Calculated properties

Formula & Space group & Case & Functional & Mean nearest-neighbor separation [Å] & Mean distance d_avg of the 4 nearest atoms from the In site [Å] \\
\hline
In2Al5As4Sb3 & R3m & on the lattice of Ga2Al5As4Sb3 & r2SCAN meta-GGA & 2.488 & 2.658 \\